tetragonal Si7C (space group P-4m2), -0.5% (001) biaxial strain | r²SCAN | volume 17.2 Å³ per atom